Q: What does LAK give for cubic Ca4TeO3 [Pm-3m] (remark: doubtful: it includes the strain energy of another functional's geometry)?
A: The energy relative to the composition-weighted average of CaO and CaTe in their Fm-3m forms is 742.8 meV per atom.